Computed values

- rhombohedral LiMgZnMn3O8 (R3m, No. 160), biaxial ε_∥ = -1.5%, (0001) plane: DFT-PBEsol magnetic moment per atom 0.57 μB per atom
- monoclinic B4PAsSb2 (Pm, No. 6): DFT-PBE hole effective mass m_h* harmonically averaged over directions 0.253 m0